DFT results

With GGA-PBEsol, we obtain for Pd₂In₃ (P4/mbm) a DOS within ~0.2 eV of EF of 0.379 states/eV per atom.
Calculations on the (001) surface of Ca4YSe5 (I4/mmm) (14.6 Å film) with HSE yield a DOS within ~0.2 eV of EF of 0.141 states/eV per atom.
Calculations on the (11-20) surface of Sr3InO (P63/mmc) (10.9 Å film) with WC yield a DOS within ~0.2 eV of EF of 0.752 states/eV per atom.
Calculations on IrPdCuGa (F4̄3m) with r²SCAN+SOC yield a DOS within ~0.2 eV of EF of 0.348 states/eV per atom and a mean Fermi speed of 5.520 10⁵ m/s.
With r²SCAN+SOC, we obtain for the (001) facet of Ti₂Nb (I4/mmm) (4.4 Å thin film) a DOS within ~0.2 eV of EF of 1.937 states/eV per atom.
Calculations on the (001) facet of HfTiCu (P4/nmm) (10.6 Å thin film) with r²SCAN+D3(BJ)-ATM yield a DOS within ~0.2 eV of EF of 1.229 states/eV per atom.
Calculations on the (001) facet of RhSn₄ (I4₁/acd) (17.4 Å thin film) with HISS (remark: doubtful) yield a DOS within ~0.2 eV of EF of 0.206 states/eV per atom.
Calculations on BaCu2Al (Pmmn) with HSE yield a DOS within ~0.2 eV of EF of 0.442 states/eV per atom.